Q: What does r2SCAN give for Zn2SnO4 (P4122) with 6.25% Ce substitution for Zn (1.5×10²¹ cm⁻³) (ordered neutral dopants, site coordinated by 4 O, undoped-host r2SCAN lattice, point symmetry 2) (remark: not checked against measurements)?
A: The mean linear lattice strain if the cell were freed is 1.054 %, the lattice strain along c if the cell were freed is 1.121 %, the lattice strain perpendicular to c if the cell were freed is 1.020 %, the linear lattice strain per dopant density is 6.83 Å³ and the calculated change in the band gap from the dopants' lattice strain alone is -0.133 eV.

Q: What does r2SCAN give for a Zn atom (bonded to 4 O; 2.36 Å from the defect) at interstitial H (charge +1; as a hydroxyl; nearest metals Zn at 2.4 Å, Zn at 2.5 Å, In at 2.6 Å, In at 2.9 Å and Zn at 2.9 Å) in a-In-Zn-O (cation ratio In:Zn = 1:3) (remark: not checked against measurements; a learned potential made the glass; includes a lasting rearrangement of the glass; without the cell's charged background, about 0.2 eV higher per unit of positive charge; with the core hole its sign may differ)?
A: The initial-state Zn 1s binding-energy shift (relative to its element's mean in the defect-free film) is 0.01 eV and the initial-state Zn 1s binding-energy shift (relative to the same atom without the defect) is 0.21 eV.

Q: What does r2SCAN give for cubic aluminum phosphide (AlP) (space group F-43m) (under [100] uniaxial tensile stress) (remark: past the first instability in r2SCAN)?
A: The transverse strain (along [010], at 32.5% tensile strain) is -5.1 %, the transverse strain (along [010], at 35% tensile strain) is -5.3 %, the transverse strain (along [010], at 37.5% tensile strain) is -6.0 % and the transverse strain (along [010], at 40% tensile strain) is -7.0 %.

Task: estimate the r2SCAN result for a Zn atom (bonded to 4 O; to 5 O without the defect; 2.67 Å from the defect) at interstitial H (charge -1; as a hydroxyl; nearest metals Zn at 2.5 Å, Zn at 2.7 Å, Zn at 2.8 Å, Zn at 2.8 Å and Ga at 3.0 Å) in a-In–Ga–Zn–O with cation ratio In:Ga:Zn = 1:1:4 (remark: such values missed their lab check; a learned potential made the glass; metals trap two of the electrons, and in HSE06 such forms are almost never as stable as charge +1).
Answer: quadrupole coupling C_Q of ⁶⁷Zn -26.0 MHz and field-gradient asymmetry η 0.53

Task: estimate the r2SCAN with semicore states result for an In atom (bonded to 6 O at 2.08 to 2.44 Å) (the higher in coupling of 2 such) in a-In-Ga-O (cation ratio In:Ga = 2:1) (no defects, quench #6) (remark: such values missed their lab check, which had only other elements; a learned potential made the glass; the sign means little, as η is near 1).
Answer: quadrupole coupling C_Q of ¹¹⁵In 309 MHz

Task: estimate the rev-vdW-DF2 result for an ordered monolayer of the sulfonic acid C10H5F17O3S (R-SO3H → RSO3* + ½ H2, R = 1H,1H,2H,2H-perfluorodecyl) on bare Pt(111) surface (3 molecules/nm², 1 per cell) (remark: this kind of calculation missed its lab check; such changes were mostly too negative).
Answer: change in work function on coating -0.23 eV

Task: estimate the r2SCAN result for an In atom (bonded to 6 O; 3.45 Å from the defect) at interstitial H (charge -1; as a hydroxyl; nearest metals Zn at 2.6 Å, In at 2.6 Å, In at 2.7 Å, In at 2.8 Å and In at 2.8 Å) in a-In-Zn-O (cation ratio In:Zn = 5:1) (remark: such values missed their lab check, which had only other elements; a learned potential made the glass; it may ionize in a larger cell; metals trap two of the electrons, and in HSE06 such forms are almost never as stable as charge +1; includes a lasting rearrangement of the glass; the sign means little, as η is near 1).
Answer: quadrupole coupling C_Q of ¹¹⁵In 143 MHz and field-gradient asymmetry η 0.92

Task: estimate the r2SCAN result for Sn at the Σ7 (0001) twist grain boundary in hcp Ru (0.75 solute atoms per nm²) (remark: this method missed its lab check).
Answer: segregation energy from its most stable site in bulk Ru (negative if bound) (most stable site) -0.76 eV